With MACE-MPA-0 (machine-learned potential), we obtain for Lu2NiGa (P4/mmm) (remark: without LO-TO splitting) a top zone-centre optical mode of 123 1/cm.